DFT results

NdNi2Sb2 [P4/nmm] by r²SCAN -> reflectivity at 450 nm 46 %, reflectivity at 550 nm 51 %, reflectivity at 633 nm 53 %, reflectivity at 650 nm 53 %
copper(I) tetrafluoroborate [P2₁/c] by r²SCAN -> electron density-of-states effective mass 1.2 m0, N_C (300 K) 3.2e+19 cm⁻³, energy separation between the two lowest conduction bands 0.58 eV, valence-band hole effective mass 38 m0, density of states effective mass of holes 17 m0, 300 K effective density of valence-band states N_V 1.8e+21 cm⁻³
CsF₆Fe₂ [Pnma] by r2SCAN+U -> shear modulus μ 26.1 GPa, modulus of elasticity 64.6 GPa, Poisson coefficient 0.24, theoretical density 4.24 g cm⁻³, bulk modulus 39.4 GPa, universal elastic anisotropy index 0.34
Sr2Zn3SnGe4 [P-4m2] by r²SCAN -> density of states at the Fermi level 0.21 per eV per atom
Cl₄KLiSr [P2₁/m] by r2SCAN+rVV10 -> m_h* (∥ b) 0.54 m0, effective hole mass along a direction tilted 8° from the normal to the b–c plane 13 m0, hole effective mass at 8° from the c axis 29 m0
CuMnPd₃ [C2/c] by r²SCAN -> average volume per atom 14 Å3/atom
Al₂O₁₁Se₄ [Pc] by r2SCAN shifted to the HSE06 gap -> principal refractive index at 589 nm (26° from a) 1.82, refractive index along the b axis at 589 nm 1.89, RI at 589 nm (17° from the c axis) 1.94
O₂₄P₆Ta₃W [R3] by r2SCAN+U -> B/G ratio 1.55, longitudinal sound velocity 5.18 km/s, shear wave velocity 3.05 km/s, Debye velocity 3.38 km/s, Debye temperature (Θ_D) 415 K, minimum lattice thermal conductivity 1.1 W/m-K
TlAuCl4 [C2/c] by r2SCAN+rVV10 -> pressure derivative of the band gap -166 meV/GPa, theoretical ∂E_g/∂(ln V) 3.16 eV, theoretical hydrostatic deformation potential of the lowest direct gap (dE/d ln V) 3.16 eV, bulk modulus 19.0 GPa
PdPt₂Sn₄ [R3̄m] by r²SCAN -> density of states at the Fermi level with spin-orbit coupling 0.31 per eV per atom
C₉H₁₁Cl₂NO₂ [C2/m] by r2SCAN+SOC -> VB spin splitting 0.00 meV, VB spin-splitting coefficient α 0.00 eV Å, spin splitting of the conduction band 0.00 meV, CB spin-splitting coefficient α 0.00 eV Å
AsCo₃O₈ [C2/m] by r2SCAN+U -> formation energy from the elements -1.0 eV per atom
Al₂Fe₂IrPtTi₂ [P4̄m2] by r²SCAN -> shear modulus μ 101 GPa, modulus of elasticity 257 GPa, Poisson coefficient 0.27, theoretical density 9.93 g cm⁻³, bulk modulus 186 GPa, universal elastic anisotropy index 0.31
RhPt7 [Fm-3m] by r²SCAN (remark: metallic, and in good metals electrons carry most of the heat) -> B/G ratio 3.30, longitudinal sound velocity 4.23 km/s, shear wave velocity 1.96 km/s, Debye velocity 2.21 km/s, Debye temperature (Θ_D) 266 K, minimum lattice thermal conductivity 0.74 W/m-K
B₂CEuNi₂ [I4/mmm] by r²SCAN -> B 2p orbital occupancy per atom 2.5, E_F-referenced center of mass of the occupied B 2p partial DOS -4.56 eV, C 2p orbital occupancy per atom 3.2, E_F-referenced center of mass of the occupied C 2p partial DOS -4.53 eV
Li₂NiO₄Pb [Imma] by r2SCAN+U -> mean Bader atomic volume of lithium 3.2 Å^3, mean Bader atomic volume of lead 13.1 Å^3, mean Bader atomic volume of nickel 8.9 Å^3, mean Bader atomic volume of oxygen 13.7 Å^3